Computed values

crystal  symmetry  method  ΔH_mix relative to Mg2CdZnTe4 (Pmm2) and Mg2CdZnSe4 (Pmm2) [meV atom⁻¹]
orthorhombic ZnCdMg2TeSe3  Pmm2  HSE  7.411